When a 2D slab of TlGaSSe is calculated with BLYP, the calculated smallest direct gap is 0.403 eV.